- β-silicon triboride, C_Si center, Wyck. 8i, x/a = 0.23, y/b = 0.25, z/c = 0.56: r2SCAN with HSE06 band edges number of unpaired electrons (q = 0) 0.00, number of unpaired electrons (q = -1) 1
- HgCdS2 (Pmn21): r2SCAN+rVV10 closest Cd–S contact distance 2.53 Å, closest Hg–S contact distance 2.55 Å
- (011̄2) trigonal NiIr₂F₉ surface (P321, no. 150), top layer half a layer of NiF, then F: r2SCAN workfunction 7.2 eV
- luzonite-type In₃GaAs₄ (P4̄3m, no. 215), As_In center: r2SCAN+rVV10 with HSE06 band edges (remark: further charges may be stable) number of unpaired electrons (q = +2) 0.00, number of unpaired electrons (q = +1) 1